First-principles data

## RhIrP in Fm-3m
r²SCAN results
formation energy: -0.67 eV per atom

## lanthanum dicyanamide in Cmcm, (010) surface
r²SCAN results
surface energy: 0.08 J/m²

## PaBO4 in I4_1/a
r²SCAN results
bulk modulus: 234 GPa

## Zr8Ga3Ge11BiTe in Amm2
r²SCAN results
formation energy: -0.65 eV per atom

## BaIr2Ga4Ge in I4/mcm
r²SCAN results
magnetic moment: 0.00 μB per atom

## Ta3V6Hg2B16 in R-3m
r²SCAN results
formation energy: -0.67 eV per atom

## KSc2Hf4B10O2 in P-6m2
r²SCAN results
magnetic moment: 0.00 μB per atom

## Ba3Ru2O7 in I4/mmm, neutral O monovacancy
r²SCAN results
change of the net moment by a vacancy: 1.28 μB

## Cd2CoTeO6 in P2_1/c
r²SCAN results
formation energy: -1.25 eV per atom

## Nb10ZnAl4 in P4_2/mnm, compare: mixture
PBEsol against the same mixture relaxed again results
energy in PBEsol above the mixture of its competing phases: -17 meV per atom

## LiGdAg15In15Se16S16 in P2
r2SCAN+rVV10 results
volume: 25.8 Å³ per atom

## BaSiN2 in Cmce, (010) surface
r2SCAN+rVV10 results
semilocal ionisation energy: 1.72 eV
semilocal electron affinity: -1.68 eV